rev-vdW-DF2 gives solid Ca(C11H14F6NO3)2 (C11H14F6NO3 has SMILES CCOCCOCCN=C(C=C([O-])C(F)(F)F)C(F)(F)F) (molecular crystal, space group P21, Z = 4 per primitive cell, hypothetical packing taken from the Ba analogue) a mean Ca-O bond length of 2.520 Å, a mean Ca-N bond length of 2.770 Å, a closest intermolecular C···H contact of 2.55 Å, a closest intermolecular F···H contact of 2.26 Å, a shortest intermolecular hydrogen–hydrogen contact distance of 2.05 Å and a closest intermolecular Ca···C contact of 4.06 Å.